{"formula": "BaO6Ru2", "sg": "P-31m", "case": "(10-11) slab", "xc": "RPBE", "energy of hydrogen adsorption with the revised Perdew–Burke–Ernzerhof (RPBE) functional [eV]": -0.589}
{"formula": "LaNi4Si", "sg": "Cmmm", "xc": "r2SCAN meta-GGA", "atomic volume [Å^3/atom]": 14}
{"formula": "AsLaTe", "sg": "Pnma", "xc": "HSE06 hybrid DFT", "calculated energy gap [eV]": 0.4}
{"formula": "Al2GeMgN4", "sg": "I-42m", "xc": "G0W0 from r2SCAN, before the exciton", "calculated fundamental gap from G0W0 without electron–hole interaction [eV]": 5.41}
{"formula": "α-HNaO", "sg": "Cmcm", "xc": "the RPA on parting layers (on PBEsol's orbitals, with r2SCAN's spacing and relaxation)", "E_exf (RPA) [meV Å⁻²]": 7.9}
{"formula": "ζ-MnZn13", "xc": "r2SCAN meta-GGA", "atomic volume [Å^3/atom]": 15}
{"formula": "AsIn4P3", "sg": "I-42m", "case": "(110) slab", "xc": "the study of adsorption in HSE06 (starting from r2SCAN+rVV10's structures)", "oxygen adsorption energy calculated with the HSE06 hybrid functional [eV]": -0.10, "sulfur adsorption energy calculated with the HSE06 hybrid functional [eV]": -1.04, "E_ads(O) − E_ads(S) (HSE06) [eV]": 0.941}
{"formula": "HfTi2", "sg": "P6/mmm", "case": "(21-30) surface", "xc": "r2SCAN meta-GGA", "workfunction [eV]": 4.0}
{"formula": "Al35As18CrP18", "sg": "Pm", "xc": "r2SCANh", "heat of formation [eV per atom]": -0.7}
{"formula": "In2Si2O7", "sg": "Fd-3m", "xc": "r2SCAN meta-GGA", "heat of formation [eV per atom]": -2.4}
{"formula": "Fe3GeSn", "sg": "R-3m", "xc": "r2SCAN meta-GGA", "magnetic moment [μB/atom]": 1.4}
{"formula": "Bi3Br4LaO4", "sg": "Amm2", "xc": "r2SCAN+rVV10", "magnetic moment [μB/atom]": 0.0}
{"formula": "BCeIr2", "sg": "I41/amd", "xc": "r2SCAN meta-GGA", "heat of formation [eV per atom]": -0.8}
{"formula": "KO8Se2Y", "sg": "I-4", "xc": "r2SCAN meta-GGA", "mass per unit volume [g/cm3]": 4.44, "energy relative to competing phases [meV/atom]": 58, "cohesive energy of the solid [eV per atom]": 4.37}
{"formula": "Mo2O36Sc18W", "sg": "P-3", "xc": "r2SCANh", "atomic volume [Å^3/atom]": 11}
{"formula": "Ba2YInSe5", "sg": "Cmc21", "case": "(021) surface", "xc": "r2SCAN+rVV10", "remark": "perhaps lowered by a distortion", "specific surface energy [J/m²]": 0.7}
{"formula": "Hf2In4Y", "sg": "I4/mmm", "xc": "r2SCAN+rVV10", "calculated energy gap [eV]": 0.0}
{"formula": "Au3RbSe2", "sg": "P-3m1", "xc": "HSE06 hybrid DFT", "calculated direct band gap [eV]": 2.54, "calculated energy gap including spin-orbit interaction [eV]": 1.72}
{"formula": "Mg2OsCu3", "sg": "R-3m", "case": "(01-15) surface", "xc": "r2SCAN meta-GGA", "specific surface energy [J/m²]": 1.6}
{"formula": "Cl5Cs3Mn", "sg": "I4/mcm", "xc": "r2SCAN+U+rVV10", "modulus of elasticity in shear [GPa]": 9, "Young's modulus of elasticity [GPa]": 23}
{"formula": "AuCo2Te4", "sg": "Fd-3m", "xc": "r2SCAN+rVV10", "atomic volume [Å^3/atom]": 23}
{"formula": "La3Si", "sg": "P42/n", "case": "(110) slab", "xc": "DFT (PBEsol)", "specific surface energy [J/m²]": 0.9}
{"formula": "B2Fe2Rh", "sg": "P4/mbm", "case": "(211) slab", "xc": "r2SCAN meta-GGA", "specific surface energy [J/m²]": 2.2}
{"formula": "Ga3In2P3S3", "sg": "Cm", "xc": "HSE06 hybrid DFT", "atomic volume [Å^3/atom]": 23}
{"formula": "CaF2", "sg": "Fm-3m", "xc": "HSE06 hybrid DFT", "calculated energy gap [eV]": 9.4, "expt.": "band gap = 11.8 eV"}
{"formula": "Ba4Zn", "sg": "I4/mmm", "xc": "r2SCAN meta-GGA", "heat of formation [eV per atom]": -0.1}
{"formula": "As4Hf3Li", "sg": "Pm-3m", "xc": "r2SCAN meta-GGA", "mass per unit volume [g/cm3]": 8.94, "energy relative to competing phases [meV/atom]": 63, "cohesive energy of the solid [eV per atom]": 5.03, "density of states at the Fermi level [per eV per atom]": 0.27}
{"formula": "O2SrZn", "sg": "Pnma", "case": "gap: HSE06, wavelength: 589, thickness: 500", "xc": "r2SCAN with independent particles and HSE06's gap", "variation of the optical absorption onset with polarisation [eV]": 0.27, "absorption coefficient at 589 nm [per μm]": 0.00, "theoretical maximum solar cell efficiency for a film 500 nm thick [%]": 0.1, "independent-particle electronic dielectric constant": 3.60, "νd": 30.8}
{"formula": "Co3NiSi8", "sg": "Pm-3m", "case": "dilute solid solution of tin", "xc": "r2SCAN meta-GGA", "solution energy of Sn relative to its pure element [eV]": 1.49, "ΔH_sol(Sn) at saturation [eV]": 1.49, "volume change per Sn solute atom [Å^3]": 10.4}
{"formula": "TlAg23S8F8", "sg": "P1", "xc": "r2SCAN meta-GGA", "magnetic moment [μB/atom]": 0.0}
{"formula": "Ag6InMg2", "sg": "P42/mnm", "xc": "r2SCAN meta-GGA", "magnetic moment [μB/atom]": 0.0}
{"formula": "Hf4N5Ti", "sg": "R-3m", "case": "P interstitial defect", "xc": "r2SCAN meta-GGA", "remark": "with one N atom pushed out of its site", "P–host binding energy for a single guest atom [eV]": -5.68, "effective volume of one added phosphorus atom [Å^3]": 22.2}